- MnCoS (P4₂/mmc): BLYP (remark: doubtful: it includes the strain energy of another functional's geometry) total-energy difference E − E(ordered F4̄3m) 96.03 meV atom⁻¹
- LuPtBi (P42/mmc): DFT-PBE (remark: doubtful: it includes the strain energy of another functional's geometry) total-energy difference E − E(ordered F4̄3m) 273.0 meV atom⁻¹
- CsRbMnHgF₆ (P4/nmm): HSEsol (remark: doubtful: it includes the strain energy of another functional's geometry) total-energy difference E − E(ordered F4̄3m) -3.077 meV atom⁻¹
- ZrNF (P4̄3m): DFT-HSE06 (remark: doubtful: it includes the strain energy of another functional's geometry) total-energy difference E − E(ordered F4̄3m) -132.3 meV atom⁻¹
- LaPbAlTiO₆ (P4₂/mmc): SCAN (remark: doubtful: it includes the strain energy of another functional's geometry) total-energy difference E − E(ordered F4̄3m) 13.61 meV atom⁻¹
- LiCuS (P4/nmm): DFT-PBE total-energy difference E − E(ordered F4̄3m) 33.26 meV atom⁻¹
- LiZnN (P4̄3m): DFT-r2SCAN (remark: doubtful: it includes the strain energy of another functional's geometry) total-energy difference E − E(ordered F4̄3m) 65.79 meV atom⁻¹
- BaSrHfZrO₆ (P4₂/mmc): DFT-r2SCAN (remark: doubtful: it includes the strain energy of another functional's geometry) total-energy difference E − E(ordered F4̄3m) 0.255 meV atom⁻¹
- BaSrZrTiO6 (P42/mmc): AM05 (remark: doubtful: it includes the strain energy of another functional's geometry) total-energy difference E − E(ordered F4̄3m) -1.756 meV atom⁻¹
- BaSrHfSnO6 (P42/mmc): DFT-r2SCAN (remark: doubtful: it includes the strain energy of another functional's geometry) total-energy difference E − E(ordered F4̄3m) 5.177 meV atom⁻¹
- BaSrScTaO₆ (P4/nmm): DFT-PBEsol total-energy difference E − E(ordered F4̄3m) -4.431 meV atom⁻¹
- BaSrZrSnO6 (P42/mmc): DFT-PBEsol total-energy difference E − E(ordered F4̄3m) 8.014 meV atom⁻¹
- YScAuGa (P4₂/mmc): DFT-PBEsol (remark: doubtful) total-energy difference E − E(ordered F4̄3m) -3.334 meV atom⁻¹
- NaAgO (P4/nmm): DFT-PBE (remark: doubtful: it includes the strain energy of another functional's geometry) total-energy difference E − E(ordered F4̄3m) -24.63 meV atom⁻¹
- LiPbTiH6 (P42/mmc): AM05 (remark: doubtful: it includes the strain energy of another functional's geometry) total-energy difference E − E(ordered F4̄3m) 33.01 meV atom⁻¹
- CuGaSi (P4̄3m): DFT-r2SCAN (remark: doubtful: it includes the strain energy of another functional's geometry) total-energy difference E − E(ordered F4̄3m) -13.86 meV atom⁻¹
- RuPtAgAl (P-43m): DFT-r2SCAN (remark: doubtful: it includes the strain energy of another functional's geometry) total-energy difference E − E(ordered F4̄3m) 3.529 meV atom⁻¹
- NaBaHfBiO₆ (P4/nmm): DFT-PBE total-energy difference E − E(ordered F4̄3m) -4.040 meV atom⁻¹